DFT results

crystal  case  method  remark  electronic energy of the product complex relative to the separated reactants [kJ/mol]
P–O bond cleavage by H2O in the PSG cluster model PO(OH)2-OSi(OH)3 in aqueous solution  3 additional explicit water molecules, pure water, associative mechanism  ωB97M-V/SMD//B3LYP-D4  this method missed its lab check  -62.9
aqueous cleavage of the Hf-O bond of Hf(OH)3-OTi(OH)3 (a cluster model of doped or mixed HfO2) by HCl  3 more waters included explicitly, 1 mol dm⁻³ etchant with its components already associated, metal first takes up the new ligand  ωB97M-V/SMD//B3LYP-D4  this method missed its lab check; includes the metal's uptake of water; the metal may hold too few waters; forms with a further bridge, which can be much lower, were left out  -129.0
reaction of the silicon oxynitride model cluster Si(NH2)3-OSiH3 with HF and H3O⁺ in water to break the Si–O bond  3 more waters included explicitly, 1 mol dm⁻³ etchant with its components already associated, proceeds associatively  ωB97M-V/SMD//B3LYP-D4  this method missed its lab check  -238.5
the aqueous cleavage of the Si-Ge bond of Si(GeH3)F2-GeH3 (a cluster model of SiGe) by OH⁻  3 further explicit waters, etchant at 1 mol/L, associative path  ωB97M-V/SMD//B3LYP-D4  this method missed its lab check  -222.7
aqueous-phase reaction of OH⁻ with Ge(GeH3)2(OH)-GeH3 (Ge cluster model) that breaks the Ge-Ge bond  3 additional explicit H₂O, etchant at 1 mol L⁻¹, associative reaction path  ωB97M-V/SMD//B3LYP-D4  this method missed its lab check  -41.1
the aqueous cleavage of the Si-H bond of SiH3-H by OH⁻  3 further explicit waters, etchant at 1 mol/L, associative path  ωB97M-V/SMD//B3LYP-D4  this method missed its lab check  -94.4
H3O⁺-assisted cleavage of the Si–O bond by H3PO4 in water for the Si(OH)2F-OSi(OH)3 cluster model of SiO2  3 more waters included explicitly, 1 mol dm⁻³ etchant with its components already associated, proceeds associatively  ωB97M-V/SMD//B3LYP-D4  this method missed its lab check  -49.0
the aqueous cleavage of the Ge-Ge bond of Ge(GeH3)(OH)2-GeH3 (a cluster model of germanium) by HF  3 further explicit waters, etchant at 1 mol/L, associative path  ωB97M-V/SMD//B3LYP-D4  this method missed its lab check  -50.3